Computed values

AgBiCl4 (C2/c); r2SCAN+rVV10; mean Bader basin volume (Ag): 19.4 Å³; mean Bader basin volume (Bi): 20.3 Å³; mean Bader basin volume (Cl): 31.6 Å³
SrNiScSe3 (Cmcm); r2SCAN meta-GGA; states at the Fermi level: 0.25 per eV per atom
ZrV4W (F-43m); r2SCAN meta-GGA; volume: 15 Å³/atom
WMoCr2 (Fm-3m); r2SCAN meta-GGA; reflectance (450 nm): 59 %; reflectance (550 nm): 61 %; reflectance (633 nm): 59 %; reflectance (650 nm): 59 %
AgCrHfS4 (P2); r2SCAN meta-GGA; mean Bader charge (Ag): 0.53 e; mean Bader charge (Cr): 1.40 e; mean Bader charge (Hf): 2.24 e; mean Bader charge (S): -1.04 e
Sr5Ta4O15 (P-3c1); r2SCAN meta-GGA; elastic constant (C11): 270 GPa; elastic constant (C12): 108 GPa; elastic constant (C13): 80.4 GPa; elastic constant (C33): 190 GPa; elastic constant (C44): 68.8 GPa; elastic constant (C14): 15.1 GPa
NaLiB2N2H10 (P-1); r2SCAN+rVV10; bulk over shear modulus: 2.46; longitudinal sound speed: 4.87 km/s; transverse sound speed: 2.50 km/s; mean sound speed: 2.80 km/s; Debye temperature: 413 K; minimum lattice thermal conductivity: 1.3 W/(m K)
Y2NiGe (P21/m); r2SCAN meta-GGA; quadrupole coupling size (Ge): 11.3 MHz; highest NQR line (Ge): 1.87 MHz
calcium gluconate (C12H22CaO14) (C2); r2SCAN+rVV10; formation energy: -0.8 eV/atom
Ba4CuRe2O12 (C2/m); r2SCAN+U; net magnetic moment: 0.1 μB/atom
ZrCrCo4 (F-43m); r2SCAN meta-GGA; states at the Fermi level per eV per atom of its element (Zr 4d): 0.70; states at the Fermi level per eV per atom of its element (Cr 3d): 0.55; states at the Fermi level per eV per atom of its element (Co 3d): 1.35
Y8Pt3Te4S (R-3m); r2SCAN+rVV10; plasma frequency: 2.06 eV; rms Fermi velocity: 2.55 ×10⁵ m/s; resistivity times mean free path: 33.0 ×10⁻¹⁶ Ω m²; lowest plasma frequency: 1.76 eV; highest plasma frequency: 2.57 eV; resistivity times mean free path along best axis: 23.0 ×10⁻¹⁶ Ω m²
Ba2PdH2S10O34 (P-1); r2SCAN meta-GGA; bulk over shear modulus: 2.38; longitudinal sound speed: 3.74 km/s; transverse sound speed: 1.94 km/s; mean sound speed: 2.17 km/s; Debye temperature: 270 K; minimum lattice thermal conductivity: 0.74 W/(m K)
SmRh2Sn4 (Pnma); r2SCAN meta-GGA; volume: 21 Å³/atom
V5Zn2 (I4/mmm); r2SCAN meta-GGA (remark: metallic, and in good metals electrons carry most of the heat); bulk over shear modulus: 2.20; longitudinal sound speed: 5.66 km/s; transverse sound speed: 3.01 km/s; mean sound speed: 3.36 km/s; Debye temperature: 416 K; minimum lattice thermal conductivity: 1.1 W/(m K)
Si2BAs (I-42d); r2SCAN meta-GGA; energy above hull: 20 meV/atom; cohesive energy: 4.69 eV/atom; density: 3.63 g/cm³
6H-BaCrO3; r2SCAN+U; log moment slope with log volume: 0.69; hydrostatic bulk modulus: 149 GPa
SrIrCu2 (R-3m); r2SCAN meta-GGA; states at the Fermi level: 0.49 per eV per atom
YMn2P2 (I4/mmm); r2SCAN meta-GGA; largest spin moment within a sphere: 2.89 μB
A-site-ordered perovskite BaLaCo2O6 (P4/mmm); r2SCAN+U; field gradient Vzz (Ba): -0.40 ×10²¹ V/m²; field gradient's asymmetry (Ba): 0.00; quadrupole coupling size (Ba): 2.29 MHz; highest NQR line (Ba): 1.15 MHz; field gradient Vzz (La): -3.58 ×10²¹ V/m²; field gradient's asymmetry (La): 0.00
C16H12N6Pd (P21/c); r2SCAN+rVV10; mean Bader charge (Pd): 0.84 e; mean Bader charge (C): 0.22 e; mean Bader charge (N): -0.91 e; mean Bader charge (H): 0.09 e
Ba2Cu3O6 (Fmmm); r2SCAN meta-GGA; electrons per atom (filled shells, Ba 5p): 5.9; band centre from the Fermi level (filled shells, Ba 5p): -12.07 eV; electrons per atom (filled shells, Cu 3d): 9.1; band centre from the Fermi level (filled shells, Cu 3d): -4.04 eV; electrons per atom (filled shells, O 2p): 5.1; band centre from the Fermi level (filled shells, O 2p): -3.52 eV
La3Mg2Co2 (C2/m); r2SCAN meta-GGA; electrons per atom (filled shells, La 5d): 2.5; band centre from the Fermi level (filled shells, La 5d): -1.47 eV; electrons per atom (filled shells, La 4f): 0.1; band centre from the Fermi level (filled shells, La 4f): -1.16 eV; electrons per atom (filled shells, Co 3d): 7.8; band centre from the Fermi level (filled shells, Co 3d): -2.32 eV
CsNaFe2I8 (P-3); r2SCAN+U+rVV10; nearest neighbours (Fe–I): 2.55 Å; nearest neighbours (Na–I): 3.15 Å; nearest neighbours (Cs–I): 4.20 Å
CaNbPd6 (P4/mmm); r2SCAN meta-GGA; quadrupole coupling size (Nb): 10.1 MHz; highest NQR line (Nb): 1.68 MHz
KCrP2S7 (C2); r2SCAN meta-GGA; formation energy: -0.7 eV/atom
Sr3Pd2Sn7 (Cmmm); r2SCAN meta-GGA; calculated band gap: 0.0 eV
Tl2TeS8 (P-1); r2SCAN+rVV10; hole mass (at 3° from a): 0.35 m_e; hole mass (at 8° from the normal to the ac plane): 0.82 m_e; hole mass (at 9° from the normal to the ab plane): 6.5 m_e
Fr2AgBiCl6 (Fm-3m); r2SCAN+rVV10; highest NQR line (Cl): 11.8 MHz
HZO (HfZrO4) (P4/nbm); r2SCAN meta-GGA; mean electron effective mass: 0.91 m_e
PtInTe (Pca21); r2SCAN meta-GGA; plasma frequency: 3.82 eV; rms Fermi velocity: 4.74 ×10⁵ m/s; resistivity times mean free path: 17.2 ×10⁻¹⁶ Ω m²; lowest plasma frequency: 2.67 eV; highest plasma frequency: 5.08 eV; resistivity times mean free path along best axis: 10.4 ×10⁻¹⁶ Ω m²
Sr2MgIn3Al4 (P-4m2); r2SCAN meta-GGA; absorption of a small sphere in water (400 to 700 nm): 9.9 μm²/μm³; absorption of a small sphere in water (700 to 1350 nm): 4.8 μm²/μm³